Simulation summary

α-cristobalite SiO2(101) slab with 4.9 surface NH2 sites per nm², reaction N-H* + SiCl4 → N-SiCl3* + HCl (first ligand exchange), 1.63 nm² cell
functional: transition-state theory on HSE06-D3(BJ)//r2SCAN+rVV10 with a ωB97M-V cluster correction
remark: r2SCAN+rVV10 missed its lab check on barriers; the surface is metastable, as it has a lower form
log10 of the reaction rate per free site (s⁻¹) from the gas phase at 1 Torr and 100 °C: 2.7
log10 of the reaction rate per free site (s⁻¹) from the gas phase at 1 Torr and 200 °C: 2.3
log10 of the reaction rate per free site (s⁻¹) from the gas phase at 1 Torr and 300 °C: 2.0
log10 of the reaction rate per free site (s⁻¹) from the gas phase at 1 Torr and 400 °C: 1.8
log_10 k(100 °C) for barrier crossing by the adsorbed reactant (k in s⁻¹): 9.5
log_10 k(200 °C) for barrier crossing by the adsorbed reactant (k in s⁻¹): 10.2

Si(111):H, reaction SiCl2(g) + H* → SiHCl2* (insertion in a surface bond) at a surface Si atom, 1.15 nm² cell
functional: transition-state theory on ωB97M-V//r2SCAN+rVV10 with a CCSD(T) cluster correction
remark: not checked against measurements
log10 of the reaction rate per free site in s⁻¹ from the gas at 1 Torr and 400 °C: -1.0
log10 of the reaction rate per free site in s⁻¹ from the gas at 1 Torr and 600 °C: -0.3
log10 of the reaction rate per free site in s⁻¹ from the gas at 1 Torr and 800 °C: 0.1
log10 of the reaction rate per free site in s⁻¹ from the gas at 1 Torr and 1000 °C: 0.4
base-10 logarithm of the rate constant (s⁻¹) at 400 °C, with the adsorbed state as the initial state: 8.2
base-10 logarithm of the rate constant (s⁻¹) at 600 °C, with the adsorbed state as the initial state: 9.0